r2SCAN+rVV10 gives the band of the antisymmetric Si-O stretch of O bonded to two Si (one mode per cell) at the reacting site after the step O-H* + SiH3(NiPr2) → O-SiH3* + HNiPr2 on α-cristobalite SiO$_2$(101) surface with 4.9 single silanol groups per nm² (1.6 nm² cell) (remark: such values missed their lab check in r2SCAN+rVV10; the product may have lower forms) a harmonic wavenumber of 1154 cm-1 and a harmonic wavenumber with D in place of H of 1146 cm-1.